Simulation summary

When cyclo[C(C(CH2)(CH3))CH(O)CHC(CH2)CHCH]* + O* → cyclo[C(C(CH2)2)CH(O)CHC(CH2)CHCH]* + OH* on Ru(0001) is calculated with rev-vdW-DF2, the length of the breaking C-H bond in the transition state is 1.43 angstrom, the H···O distance in the TS geometry (bond making) is 1.37 angstrom, the ν_imag of the transition state (magnitude, slab frozen) is 1459 cm-1, the q_ads(TS), net Bader charge is -1.79 e and the ΔZPE‡ (forward) is -0.16 eV.
When the bond scission of adsorbed CH2CH that gives C2H2* and H* on molybdenum (111) is calculated with rev-vdW-DF2, the length of the breaking C-H bond in the transition state is 1.46 angstrom, the ν_imag of the transition state (magnitude, slab frozen) is 790 cm-1, the q_ads(TS), net Bader charge is -1.42 e and the ΔZPE‡ (forward) is -0.18 eV.
When the elementary step cyclo[CCCH2CH2CCH(O)CH2CH2]* + O* -> cyclo[CCCH2CH2CH(O)CCHCH2]* + OH* on the Ir(211) surface is calculated with rev-vdW-DF2, the length of the breaking C-H bond in the transition state is 1.43 angstrom, the H···O distance in the TS geometry (bond making) is 1.33 angstrom, the ν_imag of the transition state (magnitude, slab frozen) is 1683 cm-1, the q_ads(TS), net Bader charge is -1.40 e and the ΔZPE‡ (forward) is -0.14 eV.
When the elementary step cyclo[C(CH2CH3)(O)CHCCHCH]* + O* -> cyclo[C(CH2CH3)(O)CCCHCH]* + OH* on the Rh(211) surface is calculated with rev-vdW-DF2, the length of the breaking C-H bond in the transition state is 1.42 angstrom, the H···O distance in the TS geometry (bond making) is 1.29 angstrom, the ν_imag of the transition state (magnitude, slab frozen) is 1661 cm-1, the q_ads(TS), net Bader charge is -1.37 e and the ΔZPE‡ (forward) is -0.14 eV.
We ran rev-vdW-DF2 on N(CH3)3* dissociation to CH3N(CH2)CH3* + H* on the (110) face of the γ phase of TiAl, Al-terminated and found that its length of the breaking C-H bond in the transition state is 1.55 angstrom, its ν_imag of the transition state (magnitude, slab frozen) is 1203 cm-1, its q_ads(TS), net Bader charge is -0.76 e and its ΔZPE‡ (forward) is -0.20 eV.
When the decomposition of chemisorbed or physisorbed CH3C to surface-bound CH2C and H on Co/Si-terminated CoSi(100) is calculated with rev-vdW-DF2, the length of the breaking C-H bond in the transition state is 1.68 angstrom, the ν_imag of the transition state (magnitude, slab frozen) is 660 cm-1, the q_ads(TS), net Bader charge is -1.54 e and the ΔZPE‡ (forward) is -0.11 eV.
We ran rev-vdW-DF2 on the bond scission of adsorbed CHCHCCHCHC that gives CCHCHCCHC* and H* on nickel (111) and found that its length of the breaking C-H bond in the transition state is 1.75 angstrom, its ν_imag of the transition state (magnitude, slab frozen) is 742 cm-1, its q_ads(TS), net Bader charge is -1.03 e and its ΔZPE‡ (forward) is -0.13 eV.
When CH3CHCHC(CH3)O_ads → CH3CCHC(CH3)O_ads + H_ads on aluminum-terminated RuAl(100) is calculated with rev-vdW-DF2, the length of the breaking C-H bond in the transition state is 1.83 angstrom, the ν_imag of the transition state (magnitude, slab frozen) is 689 cm-1, the q_ads(TS), net Bader charge is -1.76 e and the ΔZPE‡ (forward) is -0.16 eV.